First-principles data

PBEsol predicts that Al5 Ni4 Pt1 in P4/m, #83 ((001) biaxial strain, ε = -3%) has a calculated band gap of 0.00 eV.